DFT results

| Compound | Case | Theory | Remark | Adiabatic ionization energy [eV] |
|---|---|---|---|---|
| gaseous SiMePh | name: methyl(phenyl)silicon | ωB97M-V//ωB97X-D3(BJ) | not checked against measurements | 7.45 |